DFT results

r2SCAN predicts that a (100)-oriented surface of Li2O (Pnma) (terminated by Li over Li and 2 O) has an energy of occupied surface states above the valence band maximum of 0.24 eV and a tensile surface stress τ averaged over in-plane directions of 1.8 N/m.
r2SCAN predicts that a (01-12)-oriented surface of La3ScO6 (R-3) (terminated by O (out of LaO2) over LaO (out of LaO2) and La) has an energy of occupied surface states above the valence band maximum of 0.61 eV, an unoccupied surface-state position below the conduction band edge of 0.53 eV and a tensile surface stress τ averaged over in-plane directions of 0.6 N/m.
r2SCAN gives the (001) surface of Ba2Ca(BO3)2 (C2/m) (ending in Ba over 2 O) an energy of occupied surface states above the valence band maximum of 0.10 eV and a tensile surface stress τ averaged over in-plane directions of -0.1 N/m.
r2SCAN gives a (010)-oriented surface of double perovskite Sr2InTaO6 (terminated by O over O and SrO) an energy of occupied surface states above the valence band maximum of 0.94 eV, an unoccupied surface-state position below the conduction band edge of 0.82 eV and a tensile surface stress τ averaged over in-plane directions of 0.7 N/m.
r2SCAN+rVV10 predicts that the (10-1) surface of UO2(SeO3) (P21/m) (ending in 2 O over O2Se) has an energy of occupied surface states above the valence band maximum of 0.70 eV and a tensile surface stress τ averaged over in-plane directions of 0.5 N/m.
r2SCAN gives a (101)-oriented surface of Al2GeS (I-42d) (terminated by a half layer of Al over S, Al and Ge) an energy of occupied surface states above the valence band maximum of 0.58 eV, an unoccupied surface-state position below the conduction band edge of 0.42 eV and a tensile surface stress τ averaged over in-plane directions of 1.8 N/m.
r2SCAN gives a (011)-oriented surface of GaP3O9 (P21/c) (terminated by a half layer of Ga2O6 over P) an energy of occupied surface states above the valence band maximum of 1.92 eV, an unoccupied surface-state position below the conduction band edge of 2.83 eV and a tensile surface stress τ averaged over in-plane directions of 1.0 N/m.
r2SCAN predicts that a (100)-oriented surface of Sc2Mo3O12 (Pbcn) (terminated by O over O and MoO) has an energy of occupied surface states above the valence band maximum of 0.28 eV and a tensile surface stress τ averaged over in-plane directions of 0.6 N/m.
r2SCAN+U gives a (110)-oriented surface of ScCrF6 (Fm-3m) (terminated by a half layer of F over ScCrF2) an energy of occupied surface states above the valence band maximum of 0.82 eV, an unoccupied surface-state position below the conduction band edge of 0.28 eV and a tensile surface stress τ averaged over in-plane directions of -0.4 N/m.
r2SCAN+rVV10 predicts that a (210)-oriented surface of ordered Mg0.75Cd0.25Se (P-43m) (terminated by a half layer of MgCd over 2 Se) has an energy of occupied surface states above the valence band maximum of 0.35 eV and a tensile surface stress τ averaged over in-plane directions of 0.5 N/m.
r2SCAN predicts that the (10-2) surface of Sr3W2O9 (C2/c) (ending in O over O) has an energy of occupied surface states above the valence band maximum of 0.17 eV and a tensile surface stress τ averaged over in-plane directions of 0.3 N/m.
r2SCAN predicts that a (01-1)-oriented surface of Y4Zr3O12 (P-1) (terminated by 2 O over O) has an energy of occupied surface states above the valence band maximum of 0.58 eV and a tensile surface stress τ averaged over in-plane directions of 2.4 N/m.